zinc-blende BeSe (F-43m)
functional: HSE06
calculated energy gap: 3.48 eV
measured: band gap = 4.2 eV

ZrTeSe (#11)
functional: optB86b-vdW
mass density: 5.89 g/cm^3
decomposition energy (negative if stable): 10 meV/atom
density of states at the Fermi energy: 0.18 per eV per atom

Ga2BaSiTe6 (#15), non-spin-polarized
functional: r2SCAN+rVV10
formation energy: -0.64 eV atom⁻¹

VV⁰ in 3C-SiC at (+1.5, +1.5, 0)% strain, 2.7% ¹³C and 0.8% ²⁹Si
functional: our DFT code (PBE, 216 sites) and PyCCE
isotropic hyperfine coupling of ¹³C at C1: 48.9 MHz
nuclear memories per centre: 0.499
inhomogeneous dephasing time T2*: 1.46 µs

Nb2SiTe2 (#160)
functional: r2SCAN+rVV10
formation energy: -0.42 eV atom⁻¹

Cs2Cu5Au13 (C2/m)
functional: PBE
mass density: 11.44 g/cm^3
decomposition energy (negative if stable): 38 meV/atom
cohesive energy (E_coh): 3.01 eV atom⁻¹
density of states at the Fermi energy: 0.30 per eV per atom

SnAg5Ac2Cs (#187)
functional: r²SCAN
net magnetic moment μ: 0.00 μB per atom

CuAlO2–CuGaO2 alloy (50% CuGaO2) doped with Mg to 10^20.7 cm⁻³, grown at 1050 °C, anion share 0.6, copper share 1 and a hydrogen partial pressure of 10^0 bar, with a post-growth anneal at 500 °C
functional: our DFT code (r2SCAN)
remark: hydrogen from H2 or its compound with the anion, whichever gives it the lower chemical potential; a lower limit
log₁₀(solubility/cm⁻³): 21.50

Sr3Sn4Se7 (Imm2)
functional: r2SCAN+rVV10
net magnetic moment μ: 0.00 μB per atom

chalcopyrite GaCuTe2
functional: r2SCAN+rVV10
formation energy: -0.32 eV atom⁻¹
measured: formation enthalpy = -168.2 kJ/mol

Ni8YLaCa2 (#160)
functional: r²SCAN
atomic volume: 15.3 Å³/atom

PbBaSi2O6 (#4)
functional: r2SCAN+rVV10
mass density: 5.35 g/cm^3
decomposition energy (negative if stable): 37 meV/atom
cohesive energy (E_coh): 6.03 eV atom⁻¹

Au3P2(10-11) (#166)
functional: r²SCAN
E_surf: 0.93 J m⁻²

ZnMg2O3 (#164)
functional: r²SCAN
formation energy: -2.49 eV atom⁻¹

Cd(OH)2 (P-3m1), (0001) surface
functional: r2SCAN+rVV10
ionisation energy: 4.53 eV

Al3Pd2Y(10-10) (#191)
functional: RPBE
energy of carbon adsorption with the revised Perdew–Burke–Ernzerhof (RPBE) functional: 2.01 eV

CuZn containing 6% vanadium in place of zinc
functional: our DFT code (PBE)
APB energy on the glide plane: 92 mJ/m²
anti-phase boundary (APB) energy on the cross-slip plane: 39 mJ/m²
solute-induced Δa/a₀: 0.173 %

Ce4H7N7(110) (#8)
functional: r2SCAN+rVV10
E_surf: 0.68 J m⁻²

Ru: the Ru(0001) surface with 1 O and 2 H added, structure 32d49c
functional: r²SCAN
total energy change from the initial state: -1.10 eV

Ge in Si(001) (strain −4%, Δμ_Te = −0.35 eV)
functional: our DFT code (LDA)
surface formation energy: 0.765 J m⁻²
distance to the nearest phase boundary: 0.55 eV
energy change upon segregation ΔE_seg: -0.0273 eV

Ti4MoSn3 (P-31m)
functional: r²SCAN
formation energy: -0.30 eV atom⁻¹

GeS2 (P42/nmc), (001) surface
functional: r2SCAN+rVV10
semilocal IP: 5.96 eV
electron affinity (semilocal DFT): 4.45 eV

BaLuPt2 (Pmn21)
functional: r²SCAN
atomic volume: 24.9 Å³/atom

Zn4Ag4PdMg (#166)
functional: r²SCAN
formation energy: -0.17 eV atom⁻¹

BaK2Te2 (#12)
functional: r2SCAN+rVV10
formation energy: -1.50 eV atom⁻¹

Bi2AgO6 (#14)
functional: r²SCAN
formation energy: -0.66 eV atom⁻¹

MoPa2 (#140)
functional: r2SCAN+rVV10
formation energy: 0.14 eV atom⁻¹

cadmium-doped InP (dopant concentration 8×10¹⁶/cm³, strain +0.6%)
functional: VASP (PBEsol)
remark: the next with an even envelope
energy separation to the next level: 24.7 meV

rock-salt CaSe (Fm-3m), ion: Ca, by: vacancy
functional: the learned potential PET-MAD (on structures that it relaxed and DFT didn't)
vacancy-mediated Ca migration barrier (MLIP): 1.74 eV
ML-potential V_Ca diffusion barrier E_mig for transport in all three directions: 1.74 eV

GaSbO4 (#13)
functional: HSE06
calculated smallest direct gap: 3.34 eV

CdI2-type MgCl2
functional: r2SCAN+rVV10
calculated energy gap: 6.33 eV
measured: MgCl2 (R-3m): band gap = 9.2 eV

BaMg2Cu3 (Cmmm)
functional: r²SCAN
mass density: 4.99 g/cm^3
decomposition energy (negative if stable): 114 meV/atom
cohesive energy (E_coh): 2.85 eV atom⁻¹
density of states at the Fermi energy: 0.49 per eV per atom